mcbirneyite (Cu$_3$V$_2$O$_8$) was studied in Boltzmann equation in r2SCAN+U, where its share of the lattice thermal conductivity that is tunnelling between modes at 300 K by the Boltzmann equation in r2SCAN+U equals 15.00 % and its mean width of the phonons, as a share of their frequency, at 300 K by the Boltzmann equation in r2SCAN+U equals 3.90 %.